Computed values

With r2SCAN+rVV10, we obtain for an unsupported (011) nanosheet comprising 8 cationic layers of orthorhombic Pca21-Hf0.5Zr0.5O2 (polar axis c, Hf and Zr in alternate planes, with 3 HF taken up on each face per 37 Å² cell) (remark: not checked against measurements) an average Bader charge on the cations of cation plane 1, counting from the surface with positive polarization charge of 2.70 e, an average Bader charge on the cations of cation plane 2, counting from the surface with positive polarization charge of 2.68 e, an average Bader charge on the cations of cation plane 3, counting from the surface with positive polarization charge of 2.67 e, an average Bader charge on the cations of cation plane 4, counting from the surface with positive polarization charge of 2.67 e, an average Bader charge on the cations of cation plane 5, counting from the surface with positive polarization charge of 2.67 e and an average Bader charge on the cations of cation plane 6, counting from the surface with positive polarization charge of 2.67 e.

With r2SCAN+rVV10, we obtain for an unsupported (111) nanosheet comprising 2 cationic layers of orthorhombic Pca21-ZrO2 (polar axis c, in-plane lattice relaxed, with areas as cut, bare, faces named by its polarization as cut) (remark: not checked against measurements; the film left that phase as it relaxed, and what it became depends on the search) an average Bader charge on the cations of cation plane 1, counting from the surface with positive polarization charge of 2.67 e and an average Bader charge on the cations of cation plane 2, counting from the surface with positive polarization charge of 2.67 e.

Calculations on a free-standing (112) film of 12 cation layers cut from tetragonal (P42/nmc) HfO2 (indexed on a 3.6 × 3.6 × 5.2 Å cell, bare, held to its symmetry) with r2SCAN+rVV10 (remark: not checked against measurements; keeps its phase only while its symmetry is held) yield a mean cation q_Bader (cation layer 1 from the surface, two-face average) of 2.59 e, a mean cation q_Bader (cation layer 2 from the surface, two-face average) of 2.66 e, a mean cation q_Bader (cation layer 3 from the surface, two-face average) of 2.67 e, a mean cation q_Bader (cation layer 4 from the surface, two-face average) of 2.68 e, a mean cation q_Bader (cation layer 5 from the surface, two-face average) of 2.68 e and a mean cation q_Bader (cation layer 6 from the surface, two-face average) of 2.67 e.